First-principles data

| Formula | Symmetry | Theory | Total EPC strength |
|---|---|---|---|
| A15 Nb₃Pt | - | linear response in PBEsol | 1.53 |
| tetragonal Ca1 Pt1 Si3 | I4mm, tetragonal | linear response in PBEsol | 0.46 |